Ba2AuIn4Ge3 [P-4m2] / DFT-r2SCAN / enthalpy of formation -0.5 eV atom⁻¹
ScZr₃Rh₄ [Pmmm] / DFT-r2SCAN / CIE L* 70 / a* value 8 / b* 8 / CIELAB chroma 11
CaPd₃Si₂ [Imma] / DFT-HSE06 / calculated band gap 0.0 eV
K₄RhIr₃S₈ [R3̄m] / DFT-r2SCAN / closest Ir–S contact distance 2.41 angstrom / closest Rh–S contact distance 2.42 angstrom / closest K–S contact distance 3.09 angstrom